At the harmonic transition-state theory on r²SCAN+rVV10//rev-vdW-DF2 level, the reaction Ru(acac)* → Ru* + acac* on Ru(10-15) (acac: acetylacetonate) (remark: the same calculation in rev-vdW-DF2 missed its lab check on barriers) shows a base-10 logarithm of the forward reaction rate constant in s⁻¹ at 200 °C of 6.1, a base-10 logarithm of the forward reaction rate constant in s⁻¹ at 300 °C of 7.2, a base-10 logarithm of the forward reaction rate constant in s⁻¹ at 400 °C of 8.0 and a log10 k$_{b}$ (s⁻¹ per site, unit coverages) at 300 °C of 6.6.
At the r2SCAN level, an In atom (bonded to 6 O; to 5 O without the defect; 3.86 Å from the defect) at interstitial H (charge -1; as H on metal; nearest metals In at 1.7 Å, Ga at 1.9 Å, Ga at 2.9 Å, In at 3.4 Å and In at 3.5 Å) in amorphous InGaZnO$_{4}$ (remark: not checked against measurements; a learned potential made the glass; usually not the lowest form at this charge; without the cell's charged background, about 0.2 eV higher per unit of positive charge; with the core hole its sign may differ) shows an In 1s binding energy shift without final-state effects, relative to the In average in the defect-free film of -0.55 eV and an initial-state indium 1s core-electron binding energy minus that of the same atom without the defect of -0.15 eV.